First-principles data

tetragonal Ti$_{4}$NiH$_{5}$ in I$\bar{4}$m2; DFT-r2SCAN; crystal density: 4.74 g cm⁻³; energy relative to the most stable decomposition products: 37 meV atom⁻¹; cohesive energy: 3.96 eV atom⁻¹; DOS at the Fermi level: 0.59 per eV per atom
ScCuSb2 in P4/nmm; r2SCAN+rVV10; magnetization M: 0.00 μB per atom
Y2TcRuI in P63mc; r2SCAN+rVV10; average volume per atom: 25.3 Å³/atom
rhombohedral Ti$_{2}$CN in R$\bar{3}$m; PBEsol, Reuss's bound at 300 K; Reuss lower bound on the bulk modulus at room temperature from GGA-PBEsol: 274 GPa